DFT results

SiF3I* dissociation into SiF3* and I* on the Si-terminated C49-TiSi2(021) surface (a < c < b) was studied in optB88-vdW//rev-vdW-DF2 (remark: not checked against measurements), where its reaction energy (each species adsorbed separately) equals -1.34 eV.

The reaction Ru(EtCp)2 → Ru(EtCp)* + EtCp* (Ru(EtCp)2 = bis(ethylcyclopentadienyl)ruthenium) at a full inhibitor layer of acetic acid (bound by AcOH → C2H3O2* + ½ H2; 6.7 per nm²), less one molecule per cell, on Cu(111) (clean surface) (simulation cell cross-section 1.48 nm²) was studied in rev-vdW-DF2//r2SCAN+rVV10 (remark: not checked against measurements; a product has no bond to the surface, and might desorb; the inhibitors move aside, over an unknown barrier), where its reaction energy (from the separated reactants to the adsorbed products) equals 1.94 eV.

Within rev-vdW-DF2, CH3C(O)CHCHCHCH* + O* → CH2C(O)CHCHCHCH* + OH* on Ir(211) (remark: not checked against measurements) is found to have a reaction energy (each species adsorbed separately) of -0.35 eV.

The reaction N-H* + AlMe3 → N-AlMe2* + CH4 (first ligand exchange) on NH2- and H-covered AlN(10-10), each outermost Al bearing one NH2 and each outermost N one H (periodic surface cell, 0.93 nm²) was studied in RPBE//r2SCAN+rVV10 (remark: not checked against measurements; other bonds change too), where its reaction energy (from the separated reactants to the separated products) equals -0.65 eV and its reaction energy (from the separated reactants to the adsorbed products, before desorption) equals -0.27 eV.